formula & space group & system & functional & remark & result \\
\hline
low-cristobalite SiO2(101) carrying 4.9 single (Q³) SiOH groups per 100 Å² & - & reaction Si-O-H* + SiH3(NiPr2) → Si-O-SiH3* + HNiPr2 (next cycle's ligand exchange; following O-H* + SiCl4 → O-SiCl3* + HCl and then O-SiCl3* + H2O → O-SiCl2(OH)* + HCl and then O-SiCl2(OH)* + H2O → O-SiCl(OH)2* + HCl and then O-SiCl(OH)2* + H2O → O-Si(OH)3* + HCl; the grafted Si is bonded to one O of the surface), slab area 1.63 nm² per cell & HSE06-D3(BJ)//r2SCAN+rVV10 with a ωB97M-V cluster correction & r2SCAN+rVV10 missed its lab check on barriers; a higher saddle may lie on the way; a lower path may exist; the by-product is still bonded; the saddle covers only part of the step & reverse barrier from the adsorbed products 0.22 eV \\
4H-SiC & P63mc, hexagonal & tantalum on the silicon site (TaSi), 4H polytype, charge -1, spin 1, on the quasi-cubic site of Si, about C3v symmetry, nucleus: Si with 4 C at 1.84 to 1.92 Å, 2.89 Å from the atom with the most spin, mean of 3 alike & DD-PBE0 on HSE06 geometries & the isotropic part lacks core polarization & Fermi-contact hyperfine coupling a for silicon-29 -27.0 MHz; b(²⁹Si) (A∥ = a + 2b) -0.34 MHz \\